Formula & Case & Theory & Remark & Result \\
\hline
transition state of the gas-phase silylation Ti(N(CH3)2)3Cp + SiH4 → Ti(N(CH3)2)3(SiH3) + CpH & on the singlet potential energy surface & ωB97X-D3(BJ) & - & H-C distance (forming bond) 1.34 Å; H–C Mayer bond order (forming bond) 0.46 \\
transition state of the gas-phase reaction Al(CH3CH(CH3)O)(CH3)2 + B(OH)(OSiH3)2 → Al(OB(OSiH3)2)(CH3CH(CH3)O)(CH3) + CH4 & singlet path; second reactant: a molecular model of boron's hydroxyl; surface modeled: silica & ωB97X-D3(BJ) & - & H-C distance (forming bond) 1.50 Å; H–C Mayer bond order (forming bond) 0.39 \\
product complex of the gas-phase silylation Mo(CH2CHCH2)Cp(CO)2 + SiH4 → Mo(SiH3)Cp(CO)2 + CH3CHCH2 & singlet spin state & ωB97X-D3(BJ) & - & H–C separation for the bond created by the reaction 1.10 Å; Mayer bond order of the H–C bond formed in the reaction 0.96 \\
transition state for the gas-phase silylation reaction B(CH$_3$)$_3$ + SiH$_4$ → CH$_3$B(CH$_3$)SiH$_3$ + CH$_4$ & on the singlet potential energy surface & ωB97X-D3(BJ) & - & H-C distance (forming bond) 1.40 Å; H–C Mayer bond order (forming bond) 0.38 \\
transition state for the gas-phase silylation reaction Ni(CH$_2$CHCH$_2$)$_2$ + SiH$_4$ → Ni(CH$_2$CHCH$_2$)(SiH$_3$) + CH$_3$CHCH$_2$ & on the singlet potential energy surface & ωB97X-D3(BJ) & - & H-C distance (forming bond) 1.76 Å; H–C Mayer bond order (forming bond) 0.29 \\
first-order saddle point on the gas-phase protolysis pathway from Ga(C$_2$H$_5$)$_3$ + HI to Ga(C$_2$H$_5$)$_2$I + C$_2$H$_6$ & on the singlet potential energy surface & ωB97X-D3(BJ) & - & H-C distance (forming bond) 1.71 Å; H–C Mayer bond order (forming bond) 0.16 \\
gas-phase reaction HfCp2Cl2 + Si(NH2)4 → Hf(NHSi(NH2)3)CpCl2 + CpH & second reactant: a molecular model of an amino group; surface modeled: silicon nitride & ωB97X-D3(BJ) & - & interatomic distance R(H-C) of the newly created bond in the second product 1.11 Å; second-product Mayer bond order for the newly created H–C bond 0.92 \\
transition state of the gas-phase reaction CoCp(CO)2 + Si(NH2)4 → Co(NHSi(NH2)3)(CO)2 + CpH & singlet path; second reactant: a molecular model of an amino group; surface modeled: silicon nitride & ωB97X-D3(BJ) & another of the model's groups binds in the highest saddle, which may lie too low & H-C distance (forming bond) 1.36 Å; H–C Mayer bond order (forming bond) 0.57 \\